DFT results

## TiAlC (P4/nmm, No. 129)
PET-MAD-S 1.6 (machine-learned potential) results
remark: without LO-TO splitting
highest Γ-point phonon frequency: 766 1/cm

## Hf4AgZnN2 (P-6m2)
PET-MAD-S 1.6 (machine-learned potential) results
remark: without LO-TO splitting
highest Γ-point phonon frequency: 526 1/cm

## Rb2KTlBr4 (P2/m)
PBEsol results
remark: without LO-TO splitting
highest Γ-point phonon frequency: 117 1/cm

## full-Heusler YPd$_2$Sn, at 2.5 gigapascals
HSE06 results
remark: without LO-TO splitting
highest Γ-point phonon frequency: 177 1/cm

## In$_2$AlGaP$_2$Sb$_2$ (Pm, No. 6)
PET-OMat-S (machine-learned potential) results
remark: without LO-TO splitting
highest Γ-point phonon frequency: 344 1/cm

## Ga8TeSe7 (P3m1)
r2SCAN+D3(BJ) results
remark: without LO-TO splitting
highest Γ-point phonon frequency: 307 1/cm

## CdHg$_3$Te$_4$ (Amm2, No. 38)
Stillinger-Weber (force field) results
remark: without LO-TO splitting
highest Γ-point phonon frequency: 192 1/cm

## NaBeP (P$\bar{6}$m2, No. 187)
LDA results
remark: without LO-TO splitting
highest Γ-point phonon frequency: 677 1/cm

## Sr2PbO4-type cadmium stannate, biaxial ε$_∥$ = -2.4%, (100) plane
PBEsol results
remark: without LO-TO splitting
highest Γ-point phonon frequency: 594 1/cm

## WRuCu2 (I-4m2)
PET-OMat-S (machine-learned potential) results
remark: without LO-TO splitting
highest Γ-point phonon frequency: 232 1/cm

## Hg$_5$S$_3$SeTe (R3m, No. 160), cell parameters taken from Cd$_5$S$_3$SeTe
PBEsol results
remark: without LO-TO splitting
highest Γ-point phonon frequency: 281 1/cm

## Na$_3$VH$_6$ (R$\bar{3}$, No. 148), cell parameters taken from Na$_3$CrH$_6$
HSE06 results
remark: doubtful: the run may have ended in a false, metastable or unconverged electronic or spin state; without LO-TO splitting
highest Γ-point phonon frequency: 1708 1/cm